{"formula": "low-density non-crystalline InGaZnO₄ (mass density 5.24 g/cm³)", "case": "O atom (neighbours Ga at 1.86 Å (which has 4 O), Ga at 1.87 Å (3 O), Ga at 2.04 Å (4 O); 2.04 Å from the defect) at an O vacancy holding one H (charge 0; as H on metal; the missing O was bonded to 2 Ga and 1 Zn; nearest metals Ga at 1.7 Å, Zn at 2.0 Å, Ga at 2.3 Å, Zn at 3.0 Å and Zn at 3.4 Å)", "xc": "LAK on r2SCAN geometries", "remark": "a learned potential made the glass; it may ionize in a larger cell; this form is never the stable one in HSE06", "atomic s spin population ρ_s in the PAW sphere [electrons]": 0.006, "spin-up minus spin-down p occupancy of the atom's PAW sphere [electrons]": 0.069}
{"formula": "substitutional Ga on an Si site near the amorphous SiO₂/amorphous InGaZnO₄ interface", "case": "interface 1, depth 5.7 Å into a-SiO₂, 4 oxygen neighbors", "xc": "r2SCAN", "remark": "one site in one model; shallow levels aren't counted", "stable defect charge from VBM to CBM of amorphous InGaZnO₄ [e]": -1}
{"formula": "rutile TiO2", "sg": "P42/mnm", "case": "Pd on Ti's site, charge +1, spin 1/2, about C1 symmetry, nucleus: O with 1 Pd at 1.94 Å and 2 Ti at 2.16 to 2.19 Å, with the most spin", "xc": "HSE06", "remark": "a lower, rearranged state exists", "oxygen-17 hyperfine interaction tensor eigenvalue closest to zero [MHz]": 63.9, "intermediate-magnitude principal value of the ¹⁷O hyperfine tensor [MHz]": 74.8, "¹⁷O HFC principal value A_ii (greatest in magnitude) [MHz]": -301, "core-polarization contribution to the ¹⁷O isotropic hyperfine coupling constant [MHz]": 110}
{"formula": "CoSi₂ (cobalt disilicide)", "sg": "Fm3̄m, cubic", "case": "(211) facet, fluorite structure, 16.3 Å thick slab, relaxed (1×1) surface cell, cleaved between atomic planes 1.08 Å apart, Co/Si-terminated on both sides, Co atom 0.85 Å below the topmost atom", "xc": "r2SCAN", "atomic displacement along the outward surface normal from the bulk-truncated position [angstrom]": 0.02, "in-plane displacement from the bulk position [angstrom]": 0.28, "Bader effective charge Q [e]": -0.92, "minimum Co-Si distance [angstrom]": 2.227}
{"formula": "Si (silicon)", "sg": "Fd3̄m, cubic", "case": "90° Shockley partial dislocation with an K interstitial, Burgers vector 1/6⟨112⟩, line along ⟨110⟩, glide plane (111), core structure: glide set, with the single-period reconstruction, one defect per 15.4 Å of line", "xc": "r2SCAN", "remark": "not checked against measurements", "bulk defect level (+1/-1) above E_v [eV]": 0.56}
{"formula": "a-In–Ga–Zn–O with cation ratio In:Ga:Zn = 2:1:1", "case": "O atom (bonded to 3 In and 1 Ga; 2.90 Å from the defect) at an O vacancy with one H 3.4 Å away (charge -1; as H on metal; the missing O was bonded to 3 In and 1 Zn; the metals nearest to the vacant site are Ga at 1.6 Å, In at 1.7 Å, In at 2.4 Å, Zn at 3.0 Å and In at 3.6 Å)", "xc": "LAK on r2SCAN geometries", "remark": "such values missed their lab check; a learned potential made the glass; metals trap two of the electrons, and in HSE06 such forms are almost never as stable as charge +1", "oxygen-17 quadrupolar coupling C_Q [MHz]": 2.47}
{"formula": "(101) face of alpha-cristobalite (SiO₂) bearing 4.9 OCH₃ groups per square nanometer", "case": "Al atom (in AlCl2; bonded to 2 Cl, and to 2 O of the surface) of reacted AlCl3 (split into AlCl2 (on O) and CH3Cl (with CH3 from the slab, with no bond to the surface)), areal coverage of 0.61 per square nanometer", "xc": "PBEsol ΔSCF on r2SCAN+rVV10 geometries", "remark": "not checked against measurements; other products may be lower", "ΔBE(Al 2p3/2) vs. gas-phase AlCl₃ (reference Al bonded to 3 Cl) [eV]": -2.84}
{"formula": "Ru/Si-terminated CsCl-type RuSi(110) precovered with 14.4 Si per nm², with PF₃ adsorbed", "case": "0.97 nm² surface supercell", "xc": "rev-vdW-DF2", "remark": "an adsorbed state may be short-lived", "longest F–P bond in the adsorbed species [angstrom]": 1.60}
{"formula": "dissociation of adsorbed CH₃CH(CH₃)OH into adsorbed CH₃CH(CH₃)O and H on the Rh(111) surface precovered with 1.9 MeCp ligands per nm²", "case": "1.57 nm² surface supercell", "xc": "RPBE//rev-vdW-DF2", "remark": "the reactant is unbound in this method, so this means little", "forward barrier E_a,fwd, referenced to the adsorbed reactant [eV]": 0.82}
{"formula": "fluorinated rutile SnO2(110), with 4.7 terminal F and 4.7 bridging F per nm²", "case": "recoil ejection of F from the surface, fluorine at the very top of the slab, attached through 1 F–Sn bond, recoiling perpendicularly outward, 0 K, 1.29 nm² cell", "xc": "r2SCAN molecular dynamics", "remark": "not checked against measurements; not converged with the k-mesh", "minimum recoil energy for ejection [eV]": 4.53, "recoil-threshold to frozen-atom-removal energy ratio": 1.04}
{"formula": "Si0.5Ge0.5(100)-(2×1), with one H on each dimer atom", "case": "recoil ejection of GeH from the surface, kick along the outward normal to the group GeH as a whole, which has 3 Ge-Si bonds to the surface and whose Ge lies 1.49 Å below the highest atom, 1.22 nm² cell at 0 K", "xc": "r2SCAN+rVV10 on r2SCAN geometries", "remark": "not checked against measurements", "E_removal (neutral GeH to infinite separation, unrelaxed) [eV]": 6.60}
{"formula": "tetragonal strontium titanate", "case": "magnesium on the titanium site next to fluorine on the oxygen site (MgTi–FO), charge 0, spin 1/2, on the O site with 4 Sr and 2 Ti at a mean 2.49 Å, about C1 symmetry, nucleus: F with 1 Mg at 2.02 Å, 1 Ti at 2.13 Å and 2 Sr at 2.63 Å, part of the defect, 2.84 Å from the atom with the most spin", "xc": "DD-PBE0 on HSE06 geometries", "remark": "this charge is never the stable one; some of the distortion may be the host's own", "isotropic ¹⁹F hyperfine coupling constant [MHz]": -6.55, "¹⁹F dipolar hyperfine coupling T (A∥ = A_iso + 2T) [MHz]": 1.58, "spin-up minus spin-down electron count in the atom's Voronoi cell [electrons]": -0.001}
{"formula": "corundum (alumina)", "case": "rhenium on the aluminum site (ReAl), charge -1, spin 1/2, about C1 symmetry, nucleus: O with 3 Al at 1.81 to 1.93 Å and 1 Re at 2.09 Å, 2.09 Å from the atom with the most spin", "xc": "r2SCAN on HSE06 geometries", "remark": "in a test radical the isotropic part was over 25% off the all-electron value", "isotropic ¹⁷O HFCC [MHz]": -7.15, "uniaxial hyperfine constant b of the oxygen-17 nucleus (A∥ = a + 2b) [MHz]": -5.58}
{"formula": "amorphous In-Zn oxide (In:Zn = 5:1)", "case": "In atom (bonded to 5 O at 2.05 to 2.50 Å), defect-free, quenched sample 7", "xc": "HSE06 on r2SCAN geometries", "remark": "such values missed their lab check, which had only other elements; a learned potential made the glass", "indium-115 quadrupolar coupling C_Q [MHz]": 205}
{"formula": "zinc-blende InSb", "sg": "F-43m", "case": "Ag on In's site", "xc": "HSE06", "remark": "a further charge may be stable; this method missed its lab check", "highest stable defect charge state [e]": 0.00}
{"formula": "bare Au(111) substrate", "case": "ordered monolayer of the alkyne C14H26 (R-C≡CH → RCC* + ½ H2, R = dodecyl), 4.58 × 10¹⁴ molecules/cm², 1 per cell", "xc": "BEEF-vdW on rev-vdW-DF2 geometries", "remark": "not checked against measurements; without the herringbone reconstruction", "monolayer formation energy per molecule from the uncoated substrate and the vapor (negative values favorable) [eV]": -0.01, "WF of the uncoated surface [eV]": 5.34}